Computed values

According to PBEsol, the silicon (001) surface after addition of 2 F and 1 Si (geometry 648328) has an energy relative to the starting structure of -3.01 eV.